silicon contacted by amorphous Ti0.33Si0.67 (sample 4) with B in place of Si at site 2 of plane 5 (4 neighboring Si atoms)
functional: r2SCAN
volume increase due to the dopant: -9.81 Å³
residual ΔE after dopant removal: 0.0017 eV
absolute residual volume change after dopant removal: 0.084 Å³

silicon contacted by amorphous Ni0.50Si0.50 (sample 3) with B in place of Si at site 2 of plane 2 (4 neighboring Si atoms)
functional: r2SCAN
volume increase due to the dopant: -13.1 Å³
residual ΔE after dopant removal: 0.00045 eV
absolute residual volume change after dopant removal: 0.094 Å³

P-doped a-Ti0.50Si0.50/Si contact (wide sample 6, dopant on Si site 24 in the film, next to 7 Ti + 2 Si)
functional: r2SCAN
volume increase due to the dopant: -1.82 Å³
residual ΔE after dopant removal: 0.00064 eV
absolute residual volume change after dopant removal: 0.026 Å³

a-Ti0.50(Si,Ge)0.50/Si0.5Ge0.5 interface model 2 with As_Ge in plane 2 (site 1, first shell of 2 Ge and 2 Si)
functional: r2SCAN
volume increase due to the dopant: 2.64 Å³
residual ΔE after dopant removal: 0.00058 eV
absolute residual volume change after dopant removal: 0.23 Å³

Ga-doped a-Ti0.62(Si,Ge)0.38/Si0.5Ge0.5 contact sample 3 (dopant on Si site 1, plane 2, coordination: 1 Ge + 3 Si)
functional: r2SCAN
volume increase due to the dopant: 0.528 Å³
residual ΔE after dopant removal: 0.0011 eV
absolute residual volume change after dopant removal: 0.026 Å³